First-principles data

P2S5 (P31m); r2SCAN+rVV10; formation energy -0.15 eV atom⁻¹; vs lab value: P4S10 (P-1): formation enthalpy = -364 kJ/mol (298 K)
NiRh4Bi5 (C2/c); r2SCAN+rVV10; volume per atom 20.8 Å3/atom
cubic AlRuTi2 (Fm-3m); PBEsol; volume per atom 14.9 Å3/atom
rhombohedral Bi2Sb (R-3m); r2SCAN+rVV10; B0 31 GPa
Sn2NbSiS6 (P-1); r2SCAN+rVV10 (remark: the magnetic order is undecided); net spin moment 0.01 Bohr magnetons per atom
hexagonal VNb4N5 (P6_3/mmc); r²SCAN; modulus of rigidity (G) 210 GPa; Young modulus 517 GPa
GaZr2MoN5 (P1), no spin; r²SCAN; calculated lowest direct bandgap 1.08 eV
monoclinic GaC3N5 (Pm); r2SCAN+rVV10; calculated band-gap energy 0.00 eV
orthorhombic TcMg2O4 (Imm2); HSE06; calculated band-gap energy 3.14 eV
tetragonal Nd2K2Sb2O (I4/mmm); PBEsol; crystal density 4.82 g/cm3; energy above the convex hull of competing phases 58 meV atom⁻¹; DOS at the Fermi level 0.22 per eV per atom
rhombohedral Al2Mn6Ti3Ge2 (R-3m); PBEsol; crystal density 6.93 g/cm3; energy above the convex hull of competing phases 83 meV atom⁻¹; DOS at the Fermi level 0.85 per eV per atom
orthorhombic BaNaB11C (Imm2); r2SCAN+rVV10; energy above the convex hull of competing phases 39 meV atom⁻¹